Calculations on ordered Ta$_5$Ge$_{1.5}$Si$_{1.5}$ (Fmm2, #42) with GGA-PBEsol yield a density of electronic states g(E) within roughly 0.4 eV on either side of the Fermi level of 0.376 states/eV per atom.
With PBE+D3(BJ), we obtain for Ta2Nb2Se5Te3 (P3m1) a calculated bandgap of 0.00 eV.
With GGA-PBE, we obtain for Y3NiAlS7 (P63) (+2% biaxial strain in the (0001) plane, other dimensions held) (remark: not the ground state; doubtful) a magnetization M of 0.02 Bohr magnetons per atom.
Calculations on TaTi$_2$W$_4$Al (P4/mmm, #123) with MACE-MPA-0 (machine-learned potential) yield an isotropic shear modulus μ (Hill approximation) of 44.77 GPa, a Young's modulus (Voigt–Reuss–Hill average) of 124.3 GPa, an elastic stiffness c11 of 271.0 GPa, an elastic stiffness c12 of 118.3 GPa, an elastic stiffness c13 of 169.2 GPa and an elastic stiffness c33 of 213.6 GPa.
With GGA-PBE, we obtain for LiPdIn$_2$ (Fm$\bar{3}$m, #225) a K$_0$ of 68 GPa.
With r²SCAN, we obtain for diamond-cubic germanium (Fd$\bar{3}$m, #227) a calculated bandgap of 0.31 eV.
Calculations on Ti$_2$Nb$_5$ (C2/m, #12) (-1% (001) biaxial strain) with GGA-PBE yield an a-axis lattice constant of 18.81 Å, a b-axis lattice constant of 4.587 Å, a lattice parameter c of 2.888 Å, a mass density of 7.504 g/cc, a ⟨d$_{NN}$⟩ of 2.797 Å and a distance from niobium to the closest atom in its first coordination shell of 2.764 Å.
With GFN1-xTB (tight binding), we obtain for Nb$_2$MoReS$_8$ (Pmm2, #25) a calculated bandgap of 0.00 eV.
Calculations on wurtzite gallium arsenide with AM05 yield an isotropic shear modulus μ (Hill approximation) of 42.14 GPa, a Young's modulus (Voigt–Reuss–Hill average) of 104.3 GPa, an elastic stiffness c11 of 127.6 GPa, an elastic stiffness c12 of 41.73 GPa and an elastic stiffness c13 of 27.22 GPa. When GaAs (F-43m) is measured, the shear modulus is 48.7 GPa and the Young's modulus is 117 GPa.
With GGA-PBE, we obtain for HfSiC2 (R3m) an E$_f$ of -0.04 eV atom⁻¹.
With r2SCAN+D3(BJ), we obtain for ordered AlTe$_{0.5}$Se$_{0.5}$ (P6$_3$mc, #186) a calculated bandgap of 1.25 eV.
With GFN1-xTB (tight binding), we obtain for AlB$_5$N$_6$ (Cm, #8) (under an applied pressure of 4 GPa) a mean atomic volume of 6.7 Å³ per atom.